First-principles data

kotulskite (palladium monotelluride), at 300 K | DFT-r2SCAN (remark: metallic, and in good metals electrons carry most of the heat; the lattice part leaves out scattering by electrons, so may be too high) | electronic thermal conductivity by Wiedemann Franz at 300 K: 26 W/(m K) | lattice thermal conductivity: 1.2 W/(m K) | isotopically pure lattice thermal conductivity: 1.2 W/(m K) | lattice thermal conductivity in 100 nm grains: 1.0 W/(m K) | lattice thermal diffusivity: 0.67 mm²/s | isochoric heat capacity: 1.87 MJ/(m³ K) | heat capacity weighted anharmonic linewidth percent of frequency: 6.5
PtCu3 in Pm-3m, at 300 K | DFT-r2SCAN (remark: metallic, and in good metals electrons carry most of the heat; the lattice part leaves out scattering by electrons, so may be too high) | electronic thermal conductivity by Wiedemann Franz at 300 K: 230 W/(m K) | lattice thermal conductivity: 5.7 W/(m K) | isotopically pure lattice thermal conductivity: 5.8 W/(m K) | lattice thermal conductivity in 100 nm grains: 4.3 W/(m K) | lattice thermal diffusivity: 1.8 mm²/s | isochoric heat capacity: 3.15 MJ/(m³ K) | heat capacity weighted anharmonic linewidth percent of frequency: 2.1
WGe2 in Pnma, at 300 K | DFT-r2SCAN (remark: metallic, and in good metals electrons carry most of the heat; the lattice part leaves out scattering by electrons, so may be too high) | electronic thermal conductivity by Wiedemann Franz at 300 K: 20 W/(m K) | lattice thermal conductivity: 17 W/(m K) | isotopically pure lattice thermal conductivity: 19 W/(m K) | lattice thermal conductivity in 100 nm grains: 10 W/(m K) | lattice thermal diffusivity: 7.0 mm²/s | isochoric heat capacity: 2.45 MJ/(m³ K) | heat capacity weighted anharmonic linewidth percent of frequency: 0.28
hexagonal ditantalum nitride in P-31m, at 300 K | DFT-r2SCAN (remark: metallic, and in good metals electrons carry most of the heat; the lattice part leaves out scattering by electrons, so may be too high) | electronic thermal conductivity by Wiedemann Franz at 300 K: 25 W/(m K) | lattice thermal conductivity (a): 41 W/(m K) | lattice thermal conductivity (b): 41 W/(m K) | lattice thermal conductivity (c): 29 W/(m K) [expt.: Ta2N (hexagonal): thermal conductivity 10.05 W/(m K), thermal conductivity 10 W/(m K)]
Ti6O in P-31m, at 300 K | DFT-r2SCAN (remark: metallic, and in good metals electrons carry most of the heat; the lattice part leaves out scattering by electrons, so may be too high) | electronic thermal conductivity by Wiedemann Franz at 300 K: 11 W/(m K) | lattice thermal conductivity: 15 W/(m K) | isotopically pure lattice thermal conductivity: 16 W/(m K) | lattice thermal conductivity in 100 nm grains: 11 W/(m K) | lattice thermal diffusivity: 6.3 mm²/s | isochoric heat capacity: 2.38 MJ/(m³ K) | heat capacity weighted anharmonic linewidth percent of frequency: 0.62 [expt.: Ti6O (phase not stated): thermal conductivity 4.39 W/(m K) (300 to 1100 K)]
ε-NiIn in P6/mmm, at 300 K | DFT-r2SCAN (remark: metallic, and in good metals electrons carry most of the heat; the lattice part leaves out scattering by electrons, so may be too high) | electronic thermal conductivity by Wiedemann Franz at 300 K: 89 W/(m K) | lattice thermal conductivity: 5.6 W/(m K) | isotopically pure lattice thermal conductivity: 5.7 W/(m K) | lattice thermal conductivity in 100 nm grains: 4.3 W/(m K) | lattice thermal diffusivity: 2.4 mm²/s | isochoric heat capacity: 2.31 MJ/(m³ K) | heat capacity weighted anharmonic linewidth percent of frequency: 1.3
RuSn2 in I4/mcm, at 300 K | DFT-r2SCAN (remark: metallic, and in good metals electrons carry most of the heat; the lattice part leaves out scattering by electrons, so may be too high) | electronic thermal conductivity by Wiedemann Franz at 300 K: 38 W/(m K) | lattice thermal conductivity (a): 2.6 W/(m K) | lattice thermal conductivity (b): 2.6 W/(m K) | lattice thermal conductivity (c): 2.4 W/(m K)
AlC3Nb4 in P63/mmc, at 300 K | DFT-r2SCAN (remark: metallic, and in good metals electrons carry most of the heat; the lattice part leaves out scattering by electrons, so may be too high) | electronic thermal conductivity by Wiedemann Franz at 300 K: 17 W/(m K) | lattice thermal conductivity: 51 W/(m K) | isotopically pure lattice thermal conductivity: 52 W/(m K) | lattice thermal conductivity in 100 nm grains: 26 W/(m K) | lattice thermal diffusivity: 21 mm²/s | isochoric heat capacity: 2.45 MJ/(m³ K) | heat capacity weighted anharmonic linewidth percent of frequency: 0.19 [expt.: thermal conductivity 13.5 W/(m K) (ceramic, 298 K, hot pressed)]
MnB4 in Pnnm, at 300 K | DFT-r2SCAN (remark: metallic, and in good metals electrons carry most of the heat; the lattice part leaves out scattering by electrons, so may be too high) | electronic thermal conductivity by Wiedemann Franz at 300 K (PBEsol): 20 W/(m K) | lattice thermal conductivity: 69 W/(m K) | isotopically pure lattice thermal conductivity: 73 W/(m K) | lattice thermal conductivity in 100 nm grains: 31 W/(m K) | lattice thermal diffusivity: 21 mm²/s | isochoric heat capacity: 3.21 MJ/(m³ K) | heat capacity weighted anharmonic linewidth percent of frequency: 0.33
orthorhombic NbO3Sr, at 300 K | DFT-r2SCAN (remark: metallic, and in good metals electrons carry most of the heat; the lattice part leaves out scattering by electrons, so may be too high) | electronic thermal conductivity by Wiedemann Franz at 300 K: 67 W/(m K) | lattice thermal conductivity (a): 4.8 W/(m K) | lattice thermal conductivity (b): 4.6 W/(m K) | lattice thermal conductivity (c): 4.6 W/(m K)
Ni3C in R-3c, at 300 K | DFT-r2SCAN (remark: metallic, and in good metals electrons carry most of the heat; the lattice part leaves out scattering by electrons, so may be too high) | electronic thermal conductivity by Wiedemann Franz at 300 K: 26 W/(m K) | lattice thermal conductivity (a): 6.1 W/(m K) | lattice thermal conductivity (b): 6.1 W/(m K) | lattice thermal conductivity (c): 7.5 W/(m K)